DFT results

AlCl₃ (C2/m, No. 12) by PBEsol → cell angle β 106.53 degrees